DFT results

CoCu2Al in Immm, biaxially strained by +0.75% in the (001) plane
functional: PET-OMat-S (machine-learned potential)
energy relative to the unstrained cell: 1.350 meV/atom
mean in-plane stress, positive in tension: 2.344 GPa

Y2Re4SiGeC2 in Amm2, biaxially strained by +1.6% in the (001) plane
functional: PBE
volume: 16.2 Å³/atom

LuVIn in Fmm2
functional: revPBE
density of states within about 0.4 eV of the Fermi level: 0.622 states/eV per atom
largest spin moment on one atom: 2.353 μB

ZnTe, +2% (111) biaxial strain, out-of-plane dimension fixed
functional: HSE06
computed smallest direct gap: 1.552 eV
observed: unstrained ZnTe (F-43m): band gap 2.26 eV (bulk)

GaAl2N3 in Cm, Cm ordered phase, 44% dissimilar pairs
functional: PBE
volume: 11.0 Å³/atom

Hf2TaNbN4 in P3m1, P3m1 ordered phase, 10% dissimilar pairs
functional: TPSS
density of states within about 0.4 eV of the Fermi level: 0.298 states/eV per atom

HfNb2N3 in I4/mmm, uniaxial strain ε = -1% along [001]
functional: PBEsol
computed band gap: 0.00 eV

Ni3Cu3Al2 in R-3m
functional: MACE-MPA-0 (machine-learned potential)
formation energy: -0.29 eV/atom

GaSe, nanosheet
functional: SCAN
ionization potential: 6.05 eV

Sc5InN6 in C2/m
functional: PBEsol
lowest optical phonon at the zone centre (negative if imaginary): 124.9 cm⁻¹

HfNbFe4 in F-43m
functional: PBEsol
density of states within about 0.2 eV of the Fermi level: 1.170 states/eV per atom
spin polarisation near the Fermi level: -29.16 %
largest spin moment on one atom: 1.639 μB

Si5C3Ge2 in P3m1
functional: PBEsol
density of states within about 0.2 eV of the Fermi level: 0.211 states/eV per atom

ZrTi2Si2Ge in Cmmm, P = 15 GPa
functional: PBE
volume: 14.7 Å³/atom

InGa5Sc2N8 in P-42m
functional: PET-OMAD-S (machine-learned potential)
volume: 12.6 Å³/atom

GaAl5Sb6 in Pm
functional: PBE0@PBE
computed band gap: 2.09 eV

ScGaAl2O6 in R3, +1.5% uniaxial strain along [0001]
functional: MACE-MPA-0 (machine-learned potential)
energy relative to the unstrained cell: 1.668 meV/atom
uniaxial stress, positive in tension: 3.683 GPa

CrNbO4 in I-4m2, +3% biaxial strain in the (001) plane, other dimensions held
functional: revTPSS
largest spin moment on one atom: 2.824 μB

wurtzite AlSb, biaxially strained by -1.2% in the (11-20) plane
functional: PBE
energy relative to the unstrained cell: 2.885 meV/atom
mean in-plane stress, positive in tension: -1.255 GPa

RbP2BiSe6 in P21
functional: r²SCAN
computed smallest direct gap: 2.223 eV

Ta4RuAl11 in C222
functional: MACE-MPA-0 (machine-learned potential)
remark: without LO-TO splitting
highest zone-center phonon: 369 cm-1

ordered BiTe0.5Se0.5 in P3m1
functional: HSE06@PBE
remark: doubtful: the k-points may have missed a band edge, or a crossing of bands
computed band gap: 0.42 eV

orthorhombic WTe2
functional: r²SCAN+D3(BJ)
longest distance from Te to its first shell of neighbours: 2.825 Å

ZrNF in F-43m
functional: PBEsol
longitudinal speed of sound in a polycrystal: 7.186 km/s
transverse speed of sound in a polycrystal: 3.460 km/s
elastic Debye temperature: 514.5 K

LiGdOS in P4/nmm, biaxially strained by +1% in the (001) plane
functional: PBE
largest spin moment on one atom: 6.771 μB
energy relative to the unstrained cell: 1.456 meV/atom
mean in-plane stress, positive in tension: 1.604 GPa